Computed values

## MoWC₂ [Pmm2, #25]
r²SCAN results
W 5d orbital occupancy per atom: 4.6
occupied W 5d band center relative to the Fermi level: -3.84 eV
Mo 4d orbital occupancy per atom: 4.9
occupied Mo 4d band center relative to the Fermi level: -3.49 eV
C 2p orbital occupancy per atom: 3.3
occupied C 2p band center relative to the Fermi level: -3.99 eV

## Ca₆Sb₃P [P2₁/c, #14]
r2SCAN+rVV10 results
bulk modulus: 37 GPa